Computed values

formula & symmetry & functional & volume [Å^3/atom] \\
\hline
TaHfC$_2$ & #166 & SevenNet-l3i5 (machine-learned potential) & 11.8 \\
GaAlO3 & Cm & SevenNet-l3i5 (machine-learned potential) & 10.3 \\
Mg4Se3S & Pm-3m & CHGNet 0.3.0 (machine-learned potential) & 20.0 \\
ZrTi & #59 & PET-MAD-S 1.6 (machine-learned potential) & 20.7 \\